DFT results

Y5Cu2Bi (space group I4/mcm) | DFT-r2SCAN | free-carrier plasma frequency 2.10 eV | rms band velocity at the Fermi level 2.10 ×10⁵ m/s | ρ$_{0λ}$ product 25.3 ×10⁻¹⁶ Ω m² | minimum plasma frequency 1.95 eV | max. plasma freq. 2.36 eV | figure of merit ρλ along the optimal transport axis 21.2 ×10⁻¹⁶ Ω m²
Pd$_2$Mg$_5$Sc$_4$ (space group P2/m, no. 10) | DFT-r2SCAN | free-carrier plasma frequency 3.16 eV | rms band velocity at the Fermi level 3.46 ×10⁵ m/s | ρ$_{0λ}$ product 18.6 ×10⁻¹⁶ Ω m² | minimum plasma frequency 2.84 eV | max. plasma freq. 3.69 eV | figure of merit ρλ along the optimal transport axis 15.0 ×10⁻¹⁶ Ω m²
TaTiSi (space group Fddd, no. 70) | DFT-r2SCAN | free-carrier plasma frequency 3.20 eV | rms band velocity at the Fermi level 3.03 ×10⁵ m/s | ρ$_{0λ}$ product 15.6 ×10⁻¹⁶ Ω m² | minimum plasma frequency 2.05 eV | max. plasma freq. 3.95 eV | figure of merit ρλ along the optimal transport axis 11.2 ×10⁻¹⁶ Ω m²
AlRu$_2$B$_2$ (space group I4/mmm, no. 139) | DFT-r2SCAN | free-carrier plasma frequency 5.04 eV | rms band velocity at the Fermi level 6.21 ×10⁵ m/s | ρ$_{0λ}$ product 13.1 ×10⁻¹⁶ Ω m² | minimum plasma frequency 0.65 eV | max. plasma freq. 6.16 eV | figure of merit ρλ along the optimal transport axis 8.79 ×10⁻¹⁶ Ω m²
Ga$_2$Ru$_2$La$_2$C (space group C2/m, no. 12) | DFT-r2SCAN | free-carrier plasma frequency 2.97 eV | rms band velocity at the Fermi level 3.96 ×10⁵ m/s | ρ$_{0λ}$ product 23.0 ×10⁻¹⁶ Ω m² | minimum plasma frequency 2.21 eV | max. plasma freq. 3.36 eV | figure of merit ρλ along the optimal transport axis 18.7 ×10⁻¹⁶ Ω m²
Cu$_4$YLa (space group Immm, no. 71) | DFT-r2SCAN | free-carrier plasma frequency 4.41 eV | rms band velocity at the Fermi level 5.09 ×10⁵ m/s | ρ$_{0λ}$ product 13.9 ×10⁻¹⁶ Ω m² | minimum plasma frequency 3.26 eV | max. plasma freq. 5.07 eV | figure of merit ρλ along the optimal transport axis 11.2 ×10⁻¹⁶ Ω m²
Ta$_2$HfN$_4$ (space group Cmcm, no. 63) | DFT-r2SCAN | free-carrier plasma frequency 3.46 eV | rms band velocity at the Fermi level 3.87 ×10⁵ m/s | ρ$_{0λ}$ product 17.7 ×10⁻¹⁶ Ω m² | minimum plasma frequency 2.64 eV | max. plasma freq. 4.29 eV | figure of merit ρλ along the optimal transport axis 13.5 ×10⁻¹⁶ Ω m²
Sn$_3$GaPt$_4$Ba$_2$ (space group P$\bar{4}$m2, no. 115) | DFT-r2SCAN | free-carrier plasma frequency 4.04 eV | rms band velocity at the Fermi level 5.09 ×10⁵ m/s | ρ$_{0λ}$ product 16.0 ×10⁻¹⁶ Ω m² | minimum plasma frequency 3.00 eV | max. plasma freq. 4.47 eV | figure of merit ρλ along the optimal transport axis 12.7 ×10⁻¹⁶ Ω m²
AuY$_6$Te$_3$S$_2$ (space group C2/m, no. 12) | r2SCAN+rVV10 | free-carrier plasma frequency 2.35 eV | rms band velocity at the Fermi level 3.73 ×10⁵ m/s | ρ$_{0λ}$ product 35.1 ×10⁻¹⁶ Ω m² | minimum plasma frequency 2.33 eV | max. plasma freq. 2.36 eV | figure of merit ρλ along the optimal transport axis 34.7 ×10⁻¹⁶ Ω m²
Y3Cu2Sn4 (space group C2/m) | DFT-r2SCAN | free-carrier plasma frequency 3.10 eV | rms band velocity at the Fermi level 4.66 ×10⁵ m/s | ρ$_{0λ}$ product 26.0 ×10⁻¹⁶ Ω m² | minimum plasma frequency 2.42 eV | max. plasma freq. 3.44 eV | figure of merit ρλ along the optimal transport axis 22.6 ×10⁻¹⁶ Ω m²
CoIr3 (space group Pmm2) | DFT-r2SCAN | free-carrier plasma frequency 6.21 eV | rms band velocity at the Fermi level 5.13 ×10⁵ m/s | ρ$_{0λ}$ product 7.04 ×10⁻¹⁶ Ω m² | minimum plasma frequency 5.74 eV | max. plasma freq. 7.03 eV | figure of merit ρλ along the optimal transport axis 5.94 ×10⁻¹⁶ Ω m²
AgRh$_2$Mg$_4$ (space group R$\bar{3}$m, no. 166) | DFT-r2SCAN | free-carrier plasma frequency 4.88 eV | rms band velocity at the Fermi level 6.94 ×10⁵ m/s | ρ$_{0λ}$ product 15.5 ×10⁻¹⁶ Ω m² | minimum plasma frequency 4.50 eV | max. plasma freq. 5.07 eV | figure of merit ρλ along the optimal transport axis 14.4 ×10⁻¹⁶ Ω m²
Zn$_6$AuCu$_3$ (space group P2$_1$/m, no. 11) | DFT-r2SCAN | free-carrier plasma frequency 7.58 eV | rms band velocity at the Fermi level 10.9 ×10⁵ m/s | ρ$_{0λ}$ product 9.78 ×10⁻¹⁶ Ω m² | minimum plasma frequency 6.80 eV | max. plasma freq. 8.39 eV | figure of merit ρλ along the optimal transport axis 8.12 ×10⁻¹⁶ Ω m²
ZnCu$_4$Y$_5$ (space group P4/mmm, no. 123) | DFT-r2SCAN | free-carrier plasma frequency 4.49 eV | rms band velocity at the Fermi level 5.45 ×10⁵ m/s | ρ$_{0λ}$ product 13.5 ×10⁻¹⁶ Ω m² | minimum plasma frequency 4.10 eV | max. plasma freq. 4.68 eV | figure of merit ρλ along the optimal transport axis 12.4 ×10⁻¹⁶ Ω m²
CoTa$_4$P (space group I422, no. 97) | DFT-r2SCAN | free-carrier plasma frequency 1.69 eV | rms band velocity at the Fermi level 2.44 ×10⁵ m/s | ρ$_{0λ}$ product 47.7 ×10⁻¹⁶ Ω m² | minimum plasma frequency 1.55 eV | max. plasma freq. 1.93 eV | figure of merit ρλ along the optimal transport axis 40.8 ×10⁻¹⁶ Ω m²
Ga$_5$CoLu (space group P4/mmm, no. 123) | DFT-r2SCAN | free-carrier plasma frequency 4.88 eV | rms band velocity at the Fermi level 7.66 ×10⁵ m/s | ρ$_{0λ}$ product 16.4 ×10⁻¹⁶ Ω m² | minimum plasma frequency 3.75 eV | max. plasma freq. 5.35 eV | figure of merit ρλ along the optimal transport axis 13.7 ×10⁻¹⁶ Ω m²